Simulation summary

r2SCAN run on F at the Ru(0001)/Si-terminated 3C-SiC(111) coincidence interface, one solute per 0.76 nm² of interface, lattice-matched at 4:3 surface cells with a 30° twist, mismatch strain of 1.4% and 1.4% taken up by SiC (remark: not checked against measurements; an idealized interface, with no sites tried inside the SiC) finished: lowest segregation energy, referenced to a substitutional site in bulk Ru (negative values favour segregation) = -3.04 eV
r2SCAN run on interfacial Zr at coincident Ru(0001)/TaN(0001) (WC type, Ta-terminated), on the most open Ru position, 1 solute per 1.01 nm², 16:13 surface-cell ratio, 13.9° in-plane rotation, TaN under 2.2% and 2.2% strain (remark: not checked against measurements; an idealized interface, with no sites tried inside the TaN) finished: segregation energy ΔE_seg from a bulk Ru substitutional site (negative if bound) = 0.06 eV
r2SCAN+rVV10 run on Ru(0001)/double-layer graphene coincidence interface containing P, most compressed Ru site, substitutional, solute density 1 per 0.82 nm², matching ratio 13:16 surface cells, θ = 13.9°, graphene strain of -1% and -1% (remark: not checked against measurements; an idealized interface, with no sites tried inside the graphene) finished: segregation energy ΔE_seg from a bulk Ru substitutional site (negative if bound) = -1.35 eV
r2SCAN run on Hf at the symmetric [11̄00] tilt grain boundary with (112̄1) boundary plane in hcp Ru, areal solute density 1/0.84 nm⁻² (remark: this method missed its lab check) finished: lowest segregation energy, referenced to a substitutional site in bulk Ru (negative values favour segregation) = -0.50 eV